DFT-LDA run on Sc2AlInGa2N6 in No. 5 finished: enthalpy of mixing ΔH_mix from the C2/m end members Sc2AlIn3N6 and Sc2AlGa3N6 = 23.29 meV/atom